Calculated properties

Within r²SCAN, orthorhombic intermetallic LaMgPtZn2 in Imm2 is found to have an interband imaginary permittivity ε″ at 0.5 eV of 69, an interband imaginary permittivity ε″ at 0.75 eV of 60, an interband imaginary permittivity ε″ at 1 eV of 42, an interband imaginary permittivity ε″ at 1.25 eV of 28, an interband imaginary permittivity ε″ at 1.5 eV of 22 and an interband imaginary permittivity ε″ at 2 eV of 13.
orthorhombic intermetallic LaIrCd in Cmcm was studied in r²SCAN, where its interband imaginary permittivity ε″ at 0.5 eV equals 32, its interband imaginary permittivity ε″ at 0.75 eV equals 38, its interband imaginary permittivity ε″ at 1 eV equals 43, its interband imaginary permittivity ε″ at 1.25 eV equals 32, its interband imaginary permittivity ε″ at 1.5 eV equals 24 and its interband imaginary permittivity ε″ at 2 eV equals 20.